DFT results

compound, space group, case, method, remark, enthalpy of solution at saturation [eV], volume change [Å³ per solute atom]
Ti₃Ge, I4̄, dilute P impurity, r²SCAN, it replaces Ge, 0.25, -5.8
Ru₂SrP₂, I4/mmm, dilute S impurity, r²SCAN, it replaces P, 1.49, -0.8
CrHfP, Pnma, dilute La impurity, r²SCAN, it replaces Hf, 2.70, 16.2
θ-Al₂Cu, -, dilute Ni impurity, r²SCAN, it replaces Cu, 0.56, -2.6
Pd₂CaP₂, I4/mmm, dilute Cu impurity, r²SCAN, it replaces Pd, 0.04, -2.6
CuAl2-type Fe₂B, -, dilute W impurity, r²SCAN, it replaces Fe, 1.17, 4.8
Cu₄Hf₃Si₂, P6̄2m, dilute Pt impurity, r²SCAN, it replaces Cu, 0.05, 3.5
Ta₅B₆, Cmmm, dilute Mg_Ta defect, r²SCAN, -, 0.58, -0.1